Ba7Sr (Fm-3m)
functional: AM05
average volume per atom: 50.9 Å³ per atom

body-centered cubic vanadium metal
functional: PBEsol
compression modulus: 198 GPa
measured: bulk modulus = 161.9 GPa (isothermal)